1. carbon ditelluride (space group Pa-3), at p = 2 GPa: rVV10 H − H(P42/mnm) -25.39 meV per atom
2. carbon diselenide (space group P42/mnm), at 2 GPa, initial structure P41212: SOGGA11-X (remark: doubtful: it includes the strain energy of another functional's geometry) H − H(P42/mnm) -9.08 meV per atom